First-principles data

* Ti2MnFePt2Al2 (P-4m2, no. 115), Ag_Fe center, 1 in 4: DFT-PBEsol (remark: doubtful) substitutional energy 0.9 eV
* NaLiY2F8 (Cmcm, no. 63), Cl_F center (next to 1 Na and 2 Y), 1 in 16: DFT-HSE06 substitutional energy 2.9 eV
* Ca3Mg4Sc (P4/mmm), Eu substituting for Ca (next to 5 Ca, 8 Mg and 1 Sc), 1 in 12: DFT-HSE06 (remark: doubtful: it includes the strain energy of another functional's geometry) substitutional energy 0.0 eV
* Ti3N (R-3c, no. 167), vanadium-on-Ti substitution, 1 in 24: N12 substitutional energy 0.5 eV
* CdHgTe2 (P3121), Sb substituting for Hg, 1 in 9: DFT-PBEsol (remark: doubtful) substitutional energy 0.9 eV
* Cu7Al6 (R-3m, no. 166), Co_Cu center (12-fold site), 1 in 28: DFT-PBEsol (remark: doubtful) substitutional energy -0.4 eV
* wurtzite zinc(II) sulfide (P6_3mc, no. 186), Ca_Zn center, 1 in 18: r2SCAN+D3(BJ) substitutional energy -1.8 eV
* RbNaPtAs2 (Cmcm, no. 63), Se_As center, 1 in 16: optB88-vdW (remark: doubtful: it includes the strain energy of another functional's geometry) substitutional energy -0.4 eV
* SrAg6Sn2 (P4/mmm), Cu substituting for Ag (14-fold site), 1 in 24: PET-OMAD-S (machine-learned potential) substitutional energy 0.2 eV
* BaTaRuAs2 (I-4m2, no. 119), Al_As center, 1 in 10: r2SCAN+SOC (remark: doubtful: it includes the strain energy of another functional's geometry) substitutional energy 1.9 eV
* Ag5SbS4 (Cmc21), Pb substituting for Sb, 1 in 4: DFT-r2SCAN substitutional energy 0.0 eV
* Zr3Ti3NbN7 (Cm, no. 8), H_N center (site 1 of 7), 1 in 21: r2SCAN+rVV10 substitutional energy 2.9 eV
* Cs3SO4F (P-43m, no. 215), Cl_F center, 1 in 4: DFT-r2SCAN substitutional energy 2.0 eV
* Sn2GeSeTe2 (P3m1), P substituting for Se (next to 6 Sn), 1 in 6: PET-OMat-S (machine-learned potential) substitutional energy 0.9 eV
* La7Rh3 (P6_3mc, no. 186), Co_Rh center, 1 in 12: DFT-HSE06 (remark: doubtful: it includes the strain energy of another functional's geometry) substitutional energy 2.5 eV
* D022 vanadium trialuminide, Ru_Al center (site 2 of 2), 1 in 27: DFT-PBEsol substitutional energy 0.6 eV
* VW2MoSi8 (P4/mmm, no. 123), Sb_Si center (next to 5 Si, 4 V and 1 W), 1 in 32: DFT-HSE06 substitutional energy 1.7 eV
* Sc2NbSi2 (P4/mbm), Hf substituting for Sc, 1 in 12: DFT (LDA) (remark: doubtful: it includes the strain energy of another functional's geometry) substitutional energy -0.3 eV
* Nb5Se4 (I4/m, no. 87), Zn_Nb center (7-fold site), 1 in 15: DFT-PBEsol substitutional energy 1.4 eV
* MgCoCrS4 (Imma), V substituting for Cr, 1 in 4: SevenNet-l3i5 (machine-learned potential) substitutional energy -0.1 eV
* Ti3Rh2Au (P4/mmm), Nb substituting for Ti (next to 8 Rh and 4 Ti), 1 in 12: rev-vdW-DF2 (remark: doubtful: it includes the strain energy of another functional's geometry) substitutional energy 1.0 eV
* Hf2Nb2VC5 (R3m, no. 160), Ti_V center, 1 in 4: PET-OMat-S (machine-learned potential) substitutional energy -1.1 eV
* In2Al2P3As (Fmm2, no. 42), Te_As center, 1 in 4: r2SCAN+rVV10 (remark: doubtful: it includes the strain energy of another functional's geometry) substitutional energy 1.3 eV
* BaTi2HfO6 (Pmn2_1, no. 31), Rb_Ba center, 1 in 4: DFT-r2SCAN substitutional energy 1.8 eV
* Mg2YAg (Cmcm, no. 63), Sc_Y center, 1 in 8: DFT-HSE06 substitutional energy 0.5 eV
* Sc4As3Te (Cmmm, no. 65), I_Te center, 1 in 4: DFT-PBEsol substitutional energy 0.6 eV
* MnGaGe (P4/nmm, no. 129), Zr_Mn center, 1 in 8: DFT-PBEsol substitutional energy 0.1 eV
* Zr4Bi2Sb (I-42d), Sn substituting for Sb, 1 in 4: PET-OMat-S (machine-learned potential) substitutional energy 0.4 eV
* beta-Ti3Au (Pm-3n), Cr substituting for Au, 1 in 8: DFT-PBEsol substitutional energy 2.2 eV
* strontium chromate(VI) (I4_1/a, no. 88), Mo_Cr center, 1 in 4: r2SCAN+rVV10 substitutional energy -1.2 eV
* Nb2VAu2 (I4/mmm, no. 139), Mo_V center, 1 in 5: DFT (LDA) (remark: doubtful: it includes the strain energy of another functional's geometry) substitutional energy -0.3 eV
* NiZnAs (F-43m, no. 216), Al_Zn center, 1 in 8: DFT-r2SCAN substitutional energy -0.8 eV